LAK on r2SCAN geometries run on melt-quenched amorphous InGaZnO4 (quench rate 3 K/ps), Ga atom (bonded to 4 O at 1.80 to 1.90 Å), quenched structure 7, no defects (remark: such values missed their lab check; a learned potential made the glass) finished: ⁷¹Ga NMR quadrupolar coupling parameter C_Q = 18.3 MHz